DFT results

According to PET-OMAD-S (machine-learned potential), the magnesium zinc oxide MgZnO2 (R-3m, rhombohedral) (under biaxial strain of +1.5% in the (11-20) plane) has an isotropic average of the lattice thermal conductivity tensor at 300 K of 7.839 W m-1 K-1, a κL perpendicular to c at 300 K of 8.587 W m-1 K-1, a lattice contribution to the c-axis thermal conductivity at 300 K of 6.344 W m-1 K-1 and an average lattice thermal conductivity of the isotopically pure crystal at 300 K of 7.982 W m-1 K-1. According to PET-OMat-S+D3(BJ) (machine-learned potential), CaMg2N2 (calcium magnesium nitride) (P-3m1, trigonal) (under biaxial strain of -2.4% in the (0001) plane) has an energy difference ΔE with respect to the unstrained lattice of 12.75 meV per atom and a ⟨σ∥⟩ (tension positive) of -6.850 GPa. According to PBEsol, Au2PdIn intermetallic (P3m1, trigonal) has a formation energy of -0.11 eV per atom. At the LDA level, delta-TiCu shows an in-plane ρλ product of 4.545 10⁻¹⁶ Ω m² and a bulk resistivity × MFP, c direction of 7.679 10⁻¹⁶ Ω m².